Computed values

Crystal	System	Method	Remark	Result
GaN	Fe–Si complex (Fe(Ga)–Si(Ga)), charge +1, C1 symmetry, local vibrational mode: the 3rd highest of 7	PBEsol at r2SCAN's lattice	may lie within the host's longitudinal optical band	mode frequency (harmonic) 748 cm⁻¹
Be + Cu system (two neutral atoms in free space)	lowest electronic state found, interaction energy divided by the bare nuclear Coulomb repulsion	scalar-relativistic r2SCAN	not checked against measurements	screening function at r = 1.4 Å 0.00133; screening function at r = 1.5 Å 0.000188; screening function at r = 1.6 Å -0.000676; screening function at r = 1.8 Å -0.00176
AlCl3/Si(100) adsorption system, bare p(2×2) substrate with buckled dimers	molecular adsorption, coverage 0.85 nm⁻²	rev-vdW-DF2//r2SCAN+rVV10	the same calculation in r2SCAN+rVV10 missed its lab check; counts from the monomer, though the vapour can be largely dimers	adsorption energy E_ads (negative = exothermic) -2.06 eV
bare monoclinic ZrO2(-111)	surface Zr atom (bonded to 6 O and H; 0.9 Å below the adsorbate-free surface's top heavy atom) beside reacted B2H6 (rearranged), coverage 0.75 per nm²	PBEsol ΔSCF on r2SCAN+rVV10 geometries	its lab check passed, but had no case like this; its calibration, in a metal, may not carry over; other products may be lower; less sure for a transition metal in a compound	zirconium 3d5/2 ionisation energy referred to the adsorbate-free surface's vacuum level after calibration against a single measured line 186.43 eV